Calculated properties

A Ga atom (bonded to 4 O at 1.85 to 1.88 Å) (the lower in coupling of 2 such) in amorphous InGaZnO4 with a low mass density of 4.75 g cm⁻³ (defect-free, melt-quenched sample 6) was studied in r²SCAN with semicore states (remark: such values missed their lab check; a learned potential made the glass), where its quadrupole interaction constant C_Q of the ⁷¹Ga nucleus equals 11.1 MHz.